DFT results

Ga<sub>3</sub>InNAs<sub>3</sub> (#25) by PET-OMat-S (machine-learned potential) => lowest zone-centre optic mode frequency (negative when imaginary) 49.73 cm-1
AuAg (#166) by PBEsol (remark: without LO-TO splitting) => highest optical phonon frequency at Γ 173 cm-1
Hf<sub>6</sub>Nb<sub>2</sub>WIn<sub>3</sub> (#65) by PBEsol => cell volume per atom 20.0 Å³/atom
KTlHfF<sub>6</sub> (#149) by PBEsol (remark: without LO-TO splitting) => highest optical phonon frequency at Γ 563 cm-1
CaCdSn (P63mc), on the lattice of SrCdSn by WC => N(E) within ~0.2 eV of E<sub>F</sub> 0.128 states/eV per atom
ZrAuAl (#216), +2% isotropic strain within the (001) plane by WC => strain energy E<sub>s</sub> 9.119 meV atom⁻¹, avg. in-plane stress (+ = tension) 3.651 GPa
MgInAlTe<sub>4</sub> (#82) by WC (remark: doubtful: it includes the strain energy of another functional's geometry) => ΔE<sub>f</sub> -0.48 eV per atom
cobalt digermanide (#64), +1.5% isotropic strain within the (001) plane by WC => N(E) within ~0.4 eV of E<sub>F</sub> 0.478 states/eV per atom
Fr<sub>2</sub>Li<sub>3</sub>I<sub>4</sub>Br (#12) by PBEsol => electron band mass 0.29 mₑ
LiZn<sub>2</sub>ScSe<sub>4</sub> (#121), pressure: 0.5 GPa by PBEsol0 => cell volume per atom 23.5 Å³/atom
Ti<sub>2</sub>SiGe (#65) by WC (remark: doubtful: it includes the strain energy of another functional's geometry) => ΔE<sub>f</sub> -0.57 eV per atom
Sn<sub>4</sub>Pb (#87) by PBEsol => calculated band-gap energy 0.00 eV